DFT results

With EV93, we obtain for Fe3Co3Pt [#107] a DOS within ~0.4 eV of EF of 0.744 states/eV per atom, a spin polarization near the Fermi level of -59.54 % and a maximum atom-resolved spin moment of 2.817 μB.
Calculations on a (010)-oriented surface of disilver selenide [#62] (9.6 Å film) with r²SCAN yield a computed min. direct gap of 1.182 eV. In the lab, bulk Ag2Se (P212121) shows a band gap of 0.07 eV (approximate).
With DFT-LDA, we obtain for a sheet of VSe2 [Cmce] (4 layers) a computed band gap of 0.0 eV.
With MACE-MPA-0 (machine-learned potential), we obtain for In3AlGa2Sb6 [P31m] a Hill-averaged shear modulus GH of 21.40 GPa, a Hill-averaged Young's modulus of 55.32 GPa, a maximum zone-centre phonon frequency ω_max of the modelled cell of 281.3 cm^-1, a ΔE_mix vs. P3m1 InGaSb2 and P3m1 InAlSb2 of -2.083 meV atom⁻¹, a Poisson's ratio (Hill) of 0.293 and an empirical-model Hv of 3.231 GPa.
Calculations on the (110) surface of Y3PdCu2 [P4/mmm] (9.7 Å film) with r²SCAN yield a specific surface energy of 1.1 J/m^2.
Calculations on Ga substituting for Sn (site 2 of 2) in SnSi3 [P-4m2] (1 in 6) with r²SCAN yield a substitution energy E_sub of -0.2 eV.
With r2SCAN+D3(BJ), we obtain for a 2D form of NbS2H [#160] (3 layers) a computed band gap of 2.0 eV.
With rVV10, we obtain for a hafnium substitutional on titanium in ZrTiSe3Te [#156] (1 in 4) a substitution energy E_sub of -0.4 eV.
Calculations on GaSiO3 [P-31m] with GGA-PBEsol yield an electron effective mass m* of 0.37 m0.
Calculations on V3B2 [#63] with GGA-PBEsol yield an isotropic aggregate VS of 4.158 km/s and a Debye temperature from elastic wave velocities of 637.1 K.
Calculations on a (010)-oriented surface of TiAlNb2C4 [#12] (7.7 Å film) with HSE12s (remark: doubtful: it includes the strain energy of another functional's geometry) yield a specific surface energy of 3.6 J/m^2.
With r²SCAN, we obtain for a neutral H interstitial in In2Al4P5Sb [Cm] (36-atom cell) a maximum host-atom displacement of 0.470 Å.
Calculations on Sc2Ta5VRu8 [#139] with PET-OMat-S (machine-learned potential) yield an average volume per atom of 16 Å^3/atom.
With r²SCAN, we obtain for RuNi5 [#59] an average volume per atom of 11 Å^3/atom.
With GGA-PBEsol, we obtain for a rhenium substitutional on selenium in beta-indium(II) selenide (25% Re) (remark: doubtful) a total magnetization of the cell of 0.000 μB and a maximum atom-resolved spin moment of 0.000 μB.
With HSE, we obtain for a (11-20)-oriented surface of In5N2PAs2 [#160] (5.9 Å film) a computed min. direct gap of 1.242 eV.
Calculations on a neutral P vacancy (site 1 of 2) in Al5P2AsSb2 [Cm] (30-atom cell, from the pure elements) with r²SCAN yield a formation enthalpy of 4.1 eV.
With MACE-MPA-0+D3(BJ) (machine-learned potential), we obtain for HfZrSi2O8 [I-4m2] an average volume per atom of 11 Å^3/atom.
With r²SCAN, we obtain for a manganese substitutional on iron (13-fold site) in Fe4Co2SnSi [#115] (1 in 16) an a-axis lattice constant of 4.067 Å, a unit-cell parameter c of 5.887 Å, a mean dopant-site bond length (CN = 13) of 2.654 Å and a relative change in mean atomic volume of 0.699 %.
With SevenNet-0 (machine-learned potential), we obtain for TlMnSbI6 [P312] a minimum optical phonon frequency ω_min at the Γ point (imaginary modes negative) of 21.15 cm^-1.
With r²SCAN, we obtain for a (10-10)-oriented surface of Ru3Co [#194] (13.7 Å film) (remark: doubtful) a DOS within ~0.2 eV of EF of 1.019 states/eV per atom, a spin polarization near the Fermi level of 1.53 % and a maximum atom-resolved spin moment of 1.687 μB.
With PET-OMAD-S (machine-learned potential), we obtain for the neutral selenium vacancy (site 2 of 5) in Hf3Sn2Se5Te5 [#1] (30-atom cell, from the pure elements) (remark: doubtful: it includes the strain energy of another functional's geometry) a formation enthalpy of 0.5 eV.
With r2SCAN+D3(BJ)-ATM+SOC, we obtain for a (010)-oriented surface of Y2IrSi [#38] (10.3 Å film) a DOS within ~0.2 eV of EF of 0.765 states/eV per atom.
Calculations on WCoPt [#44] with DFT-LDA yield a DOS within ~0.2 eV of EF of 0.797 states/eV per atom and an average vF of 3.937 10⁵ m/s.